Simulation summary

CoRh<sub>4</sub>V<sub>4</sub> [I4/mmm], Cu replacing Rh, 1 in 12 | SG4 | density of states N(E) averaged over approximately E<sub>F</sub> ± 0.4 eV: 1.115 states/eV per atom